Within DFT-r2SCAN, a (110)-oriented surface of ZrInSn2 intermetallic in P4/mmm (t_film = 5.5 Å) is found to have a surface energy per unit area of 0.65 J m⁻².